## amorphous HfO2 with 6.7 F per nm², surface Hf atom (bonded to 5 O and F, and to N of the adsorbate; 3.4 Å below the adsorbate-free surface's top heavy atom) beside intact adsorbed trisilylamine, coverage 0.84 per nm²
PBEsol ΔSCF on r²SCAN+rVV10 geometries results
remark: its lab check passed, but had no case like this; one small patch, and a learned potential made the glass; the surface is metastable, as it has a lower form; its calibration, in a metal, may not carry over; less sure for a transition metal in a compound
Hf 4f7/2 BE (vs. E_vac of the adsorbate-free surface, one-point calibration to experiment): 22.01 eV

## low quartz (SiO₂), Ga(Si)–Kᵢ complex, charge +1, spin 1/2, about C1 symmetry, nucleus: O with 1 Si at 1.62 Å, 1 Ga at 1.81 Å and 1 K at 2.77 Å, 2.47 Å from the atom with the most spin
HSE06 results
remark: HSE06, which gave the structure, may spread the hole too far
¹⁷O Fermi contact term: -25.6 MHz
¹⁷O dipolar hyperfine coupling T (A∥ = a_iso + 2T): -37.1 MHz
N↑ − N↓ in the atom's Voronoi cell: 0.217 electrons
atomic s spin population ρs (PAW sphere): 0.005 electrons
PAW-sphere p spin population of the atom: 0.191 electrons

## amorphous 2:1:1 indium-gallium-zinc oxide, O atom (bonded to 3 In and 1 Ga at 1.95 to 2.26 Å), undefected host, quenched structure no. 8
r2SCAN results
remark: such values missed their lab check; a learned potential made the glass; the sign means little, as η is near 1
¹⁷O QCC (C_Q): 1.91 MHz
electric field gradient asymmetry parameter: 0.98

## anatase TiO₂ (I4₁/amd), Mn(Ti) defect, spin magnetic moments of 3 and 4 μB in charge states 0 and -1, respectively
DD-r²SCAN results
remark: the host also self-traps holes; such values missed their lab check
vertical optical emission energy, defect to valence band, charge -1 before capture: 1.39 eV
E_abs for hole photoemission to the valence band from q = 0 (vertical): 3.59 eV

## Si(001) 2x1 (rest of the surface covered with Cl), reaction F* + H* → HF(g) (recombinative desorption) at the two atoms of one dimer (Ge-F and Ge-H), simulation cell of area 2.36 nm²
r²SCAN+rVV10 results
surface-normal dipole of the simulation cell at the TS minus that of the surface before reaction (positive outwards): 0.07 e Å
Hirshfeld charge on the reacting F atom in the transition state: -0.15 e
Hirshfeld charge on the reacting H atom in the transition state: 0.06 e
reaction-induced change in the cell's outward surface dipole, with any gaseous byproduct removed, relative to the surface before the step: 0.11 e Å

## ZnTe, Al(Zn)–P(Te) complex, charge 0, C3v symmetry, local vibrational mode: the 5th highest of 6 found about its light atoms, mostly of atoms other than the defect's P and Al, in a phonon gap
r2SCAN results
remark: its lab check passed, but had no case like this; the defect has a further local mode, which wasn't calculated; further local modes may be missing
harmonic wavenumber ν̃: 149 cm-1

## decomposition of Si₂Cl₆* into SiCl₂SiCl₃* and Cl* over Si-terminated C54 TiSi₂(111) with CH₃ preadsorbed at 8.8 × 10¹⁴ cm⁻², A = 1.36 nm²
RPBE//rev-vdW-DF2 results
remark: the surface itself rearranges; may include a further rebuilding of the surface; the barrier may be too low, as DFT didn't follow the whole path; the reactant is unbound in this method, so this means little
Ea from the adsorbed reactant: 2.50 eV

## SiC (P6₃mc), interstitial B at the core of the basal 30° Shockley partial dislocation with C core atoms, 4H polytype, Burgers vector 1/3⟨1-100⟩, line along ⟨11-20⟩, glide plane (0001), core structure: glide set, with its core atoms paired along the line, one defect per 12.3 Å of line
HSE06 on r²SCAN geometries results
remark: the same calculation in r2SCAN missed its lab check in Si
defect–dislocation interaction energy at defect charge q = +1, with attraction counted as positive: 5.13 eV
defect–dislocation interaction energy at defect charge q = -1, with attraction counted as positive: 6.16 eV

## BN (F4̄3m), Sbᵢ defect, minimum-energy geometry along the jump path
HSE06 results
remark: a rival form or path lies close; not checked against measurements
lowest diagonal component of the elastic dipole tensor in its principal axes, for charge state -1 and a Fermi level at the valence band edge (positive if it swells the crystal): 48.4 eV
elastic dipole tensor, middle principal component, q = -1, EF at VBM, positive if the defect expands the lattice: 68.7 eV
largest principal value of the elastic dipole tensor in charge state -1 with the Fermi level at the VBM (positive for lattice expansion): 101.8 eV

## Br impurity at the Σ5 (310)[001] symmetric tilt grain boundary in face-centered cubic Cu, 1 solute atom per 0.81 nm²
RPBE results
remark: only its sign in r2SCAN was checked against measurements
Rice-Wang change in work of separation per solute atom, solute left in its as-cleaved position (negative if embrittling): -2.87 eV

## the reaction MoH2Cp2* → MoH2(cyclo[CCHCHCHCH])(Cp)* + H* on Si-terminated tetragonal MoSi2(112) precovered with 4.8 CH3 per nm², 1.65 nm² cell
harmonic transition-state theory on rev-vdW-DF2 results
remark: this method missed its lab check on clean surfaces' barriers; may be too fast, as any rise to the separated fragments isn't counted
log10 kf(200 °C) in s⁻¹: -3.8
log10 kf(300 °C) in s⁻¹: -1.1
log10 kf(400 °C) in s⁻¹: 0.8
common logarithm of the reaction probability per surface collision from the gas phase at 300 °C, layer blocking not included: -14.9

## nitrogen-vacancy–chlorine complex near the interface of Si₃N₄-capped polar Al₀.₂₅Ga₀.₇₅N, 1.2 Å on the a-Si₃N₄ side of interface 1, Al₀.₂₅Ga₀.₇₅N(0001) metal face
HSE06 results
remark: one site in one model; this method missed its lab check
a_iso (29Si, atom with the most spin, q = +1): -787.8 MHz

## Si₃Ge:Tl (P-4m2, 12.5% of Ge sites, [Tl] = 1.5×10²¹ cm⁻³), ordered alloy phase, periodic dopants in the neutral charge state, undoped r2SCAN lattice vectors, spin-orbit effects omitted
r2SCAN results
remark: the same calculation in HSE06 missed its lab check
optical effective mass m*_opt (undoped host, rigid bands, same hole concentration): 0.373 m₀
bare plasma frequency ωp of the pristine host under rigid-band p-type doping to the same carrier density: 2.36 eV

## ZrSiO₄ (I4₁/amd), B(Zr) defect
DD-RSH-CAM results
nearest-neighbour B–O distance, charge state +3: 1.37 angstrom
off-center distance of the B dopant, charge state +3: 1.48 angstrom
nearest-neighbour B–O distance, charge state +2: 1.36 angstrom
off-center distance of the B dopant, charge state +2: 1.51 angstrom
nearest-neighbour B–O distance, charge state +1: 1.37 angstrom
off-center distance of the B dopant, charge state +1: 1.48 angstrom

## alpha-Al₂O₃ (R3̄c), Cl(O)–La(Al) complex, ground-state structure at each charge state q
HSE06 results
remark: not checked against measurements
lowest diagonal component of the elastic dipole tensor in its principal axes, for charge state +1 and a Fermi level at the valence band edge (positive if it swells the crystal): 35.9 eV
elastic dipole tensor, middle principal component, q = +1, EF at VBM, positive if the defect expands the lattice: 48.7 eV
largest principal value of the elastic dipole tensor in charge state +1 with the Fermi level at the VBM (positive for lattice expansion): 54.0 eV

## cleavage of the Si–N bond in the silicon nitride model cluster Si(NH₂)₃-N(SiH₃)₂ by aqueous OH⁻ in the presence of N(CH₃)₄⁺, 3 additional explicit water molecules, 1 M preassociated etchant, associative pathway
ωB97M-V/SMD//B3LYP-D4 results
remark: this method missed its lab check; no saddle was found, so a constrained structure stands in for it
ΔG of TS2 vs. separated reactants (Si–N cleavage, 25 °C): 51.3 kJ mol⁻¹

## Al(CH₃CH(CH₃)O)(CH₃)₂(g) + N₂H₄(g) → Al(CH₃CH(CH₃)O)(NH₂NH)(CH₃)(g) + CH₄(g)
ωB97M-V//ωB97X-D3(BJ) results
transmission coefficient κ (Eckart tunneling, highest TS, 100 °C): 4
transmission coefficient κ (Eckart tunneling, highest TS, 200 °C): 2.3
transmission coefficient κ (Eckart tunneling, highest TS, 300 °C): 1.8
transmission coefficient κ (Eckart tunneling, highest TS, 400 °C): 1.5

## YAG (Y₃Al₅O₁₂), P(Y) defect
r2SCAN results
nearest-neighbour P–O distance, charge state -2: 2.00 angstrom
off-center distance of the P dopant, charge state -2: 0.99 angstrom

## bare Al(111) surface, ordered monolayer of the thiol C4H10S (R-SH → RS* + ½ H2, R = butyl), packing density 4.15 molecules/nm², 2 per supercell
optB88-vdW on rev-vdW-DF2 geometries results
remark: not checked against measurements; a thicker slab binds a little more weakly
ΔE_rxn per molecule (vs uncoated surface + gas, negative if favourable): -1.63 eV

## In-Ga-O in the amorphous phase (In:Ga at. ratio 2:1), Ga atom (bonded to 4 O; 2.77 Å from the defect) at interstitial H (charge +1; as a hydroxyl; nearest metals In at 2.6 Å, In at 2.6 Å, In at 2.8 Å, Ga at 2.8 Å and Ga at 3.0 Å)
r2SCAN results
remark: not checked against measurements; a learned potential made the glass; without the cell's charged background, about 0.2 eV higher per unit of positive charge; with the core hole its sign may differ
initial-state contribution to the Ga 1s binding energy shift from the average over Ga atoms in the defect-free film: 0.24 eV
change in the atom's initial-state Ga 1s binding energy on introducing the defect: 0.00 eV

## BaTiO₃–CaTiO₃ perovskite superlattice with (111) orientation, 1 and 1 cation planes in turn, stress-free, space group R3
r²SCAN+rVV10 results
remark: not checked against measurements
O contribution to the valence band maximum: 0.98
Ti character of the CBM: 0.88
O character of the CBM: 0.11

## WC (P6̄m2), interstitial phosphorus diffusion, P replacing C at rest, the C atom expelled, fastest in-plane direction of (001), 1 bar PH₃ + 1 bar H₂, ideal dilute solution, no compound phase
PBEsol + harmonic transition-state theory on rescaled r²SCAN geometries and vibrations results
remark: not checked against measurements; the small cell strains the interstitial, raising its energy; the small cell strains the saddle, raising its energy; the barrier within one plane is at rougher settings; one saddle of the network is mostly a move of host atoms, with an assumed prefactor; one hop wasn't confirmed by a DFT saddle, so a barrier may be higher
log10 permeability in atoms/(m·s) at 100 °C: -79.1
log10 permeability in atoms/(m·s) at 400 °C: -33.8
log10 permeability in atoms/(m·s) at 800 °C: -12.7

## hcp Ru(0001) / 4 atomic planes of bcc Nb(110) / hcp Ru(0001) junction, stack listed bottom to top, 11:9:11 surface unit cells, maximum strain 0.2%, twist between close-packed rows of successive crystals 5° then 5°
RPBE results
remark: the same calculation in r2SCAN missed its lab check; an idealized interface
adhesion energy between the niobium layer and the upper ruthenium: 4.17 J/m2

## CoSi₂(001)/Pca2_1-Hf₀.₅Zr₀.₅O₂(001)/CoSi₂(001) junction in short circuit with Si termination of both electrodes, 8 cation planes thick, ordered alloy, fluorite-type CoSi2 strained to fit the film, abrupt single-domain model, polarization counted from cubic fluorite, with 1/2 O removed for each outermost cation at its top interface, at the top electrode
r²SCAN+rVV10 results
remark: this method missed its lab check; the electrode is strained by up to 5.1%; includes any change in the interface's bonding
electron barrier change ΔΦn upon polarization switching (away from the electrode minus toward it): 0.47 eV
λ_eff: 0.039 angstrom